MoRu (P-6m2), (11-20) surface, 4.1 Å film | PET-OMat-S (machine-learned potential) | surface energy γ: 2.5 J/m^2